Compound  Symmetry  Case  Theory  Remark  Result
Cr<sub>7</sub>Al  I4/mmm  -  DFT (r2SCAN)  doubtful: the cells may be in different spin or electronic states, so their differences needn't come from the stated change  DOS near E<sub>F</sub> (about ±0.2 eV) 0.760 states/eV per atom; G<sub>H</sub> 118.8 GPa; modulus of elasticity (Hill average) 307.3 GPa; elastic tensor component C<sub>11</sub> 411.5 GPa; elastic tensor component C<sub>12</sub> 168.6 GPa; elastic tensor component C<sub>13</sub> 171.2 GPa
SnSi<sub>7</sub>  P-4m2  in the GeSi<sub>7</sub> lattice  DFT (r2SCAN)  -  mean NN distance 2.345 Å; Sn-site bond length averaged over the 4 nearest neighbours 2.493 Å
C<sub>54</sub>H<sub>58</sub>Sn<sub>2</sub>  P-1  -  PBE0  -  calculated lowest direct band-gap energy E<sub>dir</sub> 1.617 eV
MgCoIrSn  F-43m  -  DFT (PBEsol)  -  unit-cell edge length a 6.186 Å; calculated density 11.06 g cm⁻³; mean NN distance 2.679 Å; shortest center-to-vertex distance in the Ir coordination polyhedron 2.679 Å; longest Ir bond length in the first coordination shell 2.679 Å